First-principles data

* half-Heusler LiGaSi: strained cells' stresses (r²SCAN) input longitudinal modulus for the AMSET calculation 141 GPa